CaLaCd (I4mm, #107) by hybrid DFT (HSE06) -> calculated band gap 0.00 eV
Hf₂CoCu₃Al₂ (P3m1, #156), -1.6% uniaxial strain along [11-20] by r2SCAN+rVV10 -> cell volume per atom 14.5 Å³/atom